DFT results

| Crystal | Symmetry | Method | cV(298 K) [J/(g K)] |
|---|---|---|---|
| potassium lanthanum niobium oxide (KLa2NbO6) | C2/m | r2SCAN | 0.402 |
| Br4I3Nb3Se | P3m1 | r2SCAN+rVV10 | 0.247 |
| post-perovskite calcium stannate | - | r2SCAN | 0.471 |
| H2LiNSr2 | Pnma | r2SCAN | 0.548 |
| cesium manganese titanium selenide (Cs2MnTiSe4) | Fddd | r2SCAN+rVV10 | 0.277 |
| perovskite potassium magnesium fluoride | - | r2SCAN | 0.888 |
| barium calcium selenide (Ba4CaSe5) | R-3m | r2SCAN+rVV10 | 0.247 |
| AgCaLaSeTe2 | Cmcm | r2SCAN+rVV10 | 0.235 |
| half-Heusler DyNiSb | - | r2SCAN | 0.210 |
| BaGa2S6Si | P1 | r2SCAN | 0.439 |
| strontium europium chloride (Sr3EuCl8) | I4/mmm | r2SCAN+rVV10 | 0.411 |
| strontium lanthanum telluride (SrLa2Te4) | I-42d | r2SCAN+rVV10 | 0.195 |
| Sr2AuAs | Fm-3m | r2SCAN+rVV10 | 0.219 |
| In2TiO5 (indium titanate) | Cmcm | r2SCAN | 0.434 |
| CdInAsS | R3m | r2SCAN+rVV10 | 0.281 |
| Ag2BeGeS4 | I-4 | r2SCAN | 0.410 |
| KLaNaO5Ta | P4/nmm | r2SCAN | 0.396 |
| scandium aluminate perovskite | Pnma | r2SCAN | 0.721 |
| B2CaO6Pd | R-3 | r2SCAN | 0.586 |
| ordered lithium ferrite (LiFe5O8) | - | r2SCAN+U | 0.641 |
| Ge3Sb4O12 | I-43d | r2SCAN | 0.404 |
| KGd(CO3)2 | C2/c | r2SCAN | 0.514 |
| Cd5Se4Te | P3m1 | r2SCAN+rVV10 | 0.240 |
| rubidium lanthanum fluoride (RbLaF4) | Pnma | r2SCAN | 0.454 |